Computed values

* interstitial O at the Σ11 (113)[1-10] symmetric tilt grain boundary in L12 Al3Sc, 1.81 solute atoms per nm²: r2SCAN d$_{min}$(O-Al) 1.82 angstrom, d$_{min}$(O-Sc) 2.11 angstrom, Bader charge of the O solute -1.76 e, normal expansion relative to the clean grain boundary 0.11 angstrom
* the Al-terminated θ-CuAl2(110) / 8.2 O atoms per nm² / Al2-terminated θ-CuAl2(110) junction, listed from the bottom up, close-packed rows parallel: r2SCAN (remark: an idealized interface) d$_{min}$(O-Al) 1.82 angstrom, d$_{min}$(O-Cu) 3.07 angstrom
* aluminum (space group Fm$\bar{3}$m), substitutional-interstitial Co-O pair (Co on the Al site), 108-site cell, d$_{pair}$ = 3.37 Å, 2 host neighbors in common, CN(O–Al) = 4: r2SCAN shortest O-Al interatomic distance 1.86 angstrom
* D022 Al3Nb(112) / 7.3 O atoms per nm² / D022 Al3Nb(112) junction, aligned leads with parallel close-packed rows, layers given bottom to top: r2SCAN (remark: an idealized interface) d$_{min}$(O-Al) 1.76 angstrom, d$_{min}$(O-Nb) 2.19 angstrom
* platinum dialuminide (space group Fm$\bar{3}$m), O$_\text{i}$ migration, at the highest-energy saddle point for 3D diffusion, O coordinated by 3 Al and 1 Pt: r2SCAN shortest O-Al interatomic distance 1.78 angstrom, shortest O-Pt interatomic distance 2.21 angstrom, distance from O to the nearest ideal Al lattice site 1.42 angstrom, O jump distance 1.03 angstrom
* nickel monoaluminide (space group Pm$\bar{3}$m), off-center N_Ni paired with off-center O_Ni, CsCl-type lattice, 108-site simulation cell, r(N–O) = 2.43 Å, nominal site separation 2.86 Å, 2 host neighbors shared, N adjacent to 1 Ni and 4 Al, O 4-fold coordinated by Al: r2SCAN shortest O-Al interatomic distance 1.88 angstrom, O off-site displacement 1.08 angstrom
* D022 Al3Ti(112) / 7.3 O atoms per nm² / D022 Al3Ti(112) junction, aligned leads with parallel close-packed rows, layers given bottom to top: r2SCAN (remark: an idealized interface; a lower structure may exist) d$_{min}$(O-Al) 1.79 angstrom, d$_{min}$(O-Ti) 1.96 angstrom
* Ru$_{2}$Al$_{3}$ (space group I4/mmm), O interstitial defect, another low-energy site, O with 2 Al and 4 Ru neighbors, 1.54 Å from the nearest ideal Al lattice position: r2SCAN shortest O-Al interatomic distance 1.84 angstrom, shortest O-Ru interatomic distance 2.20 angstrom
* O_i at the Σ3 (111)[1$\bar{1}$0] STGB in CsCl-type RuAl, GB solute coverage = 6.49 atoms nm⁻²: r2SCAN d$_{min}$(O-Al) 1.95 angstrom, d$_{min}$(O-Ru) 2.22 angstrom, Bader charge of the O solute -1.54 e, normal expansion relative to the clean grain boundary 0.08 angstrom
* magnesium aluminate (space group Fd$\bar{3}$m), (3 1 1) surface, spinel structure, 14.6 Å slab, relaxed in the 1×1 cell, a cut that shares one atomic plane's atoms between the two sides, with O outermost on both sides, on one of the slab's two faces, for the outermost O atom: r2SCAN (remark: may depend on the slab's thickness) shorter of the 2 distinct O–Al nearest-neighbour distances 1.712 angstrom, d$_{min}$(O–Al), higher of 2 distinct values 1.72 angstrom